When Sb-doped Cu (dilute limit, −1.5 GPa, 320 °C) is calculated with DFT (PBEsol) (remark: positive pressure is hydrostatic tension), the binding energy of a vacancy to the solute is 0.483 eV and the energy barrier for exchange is 0.459 eV.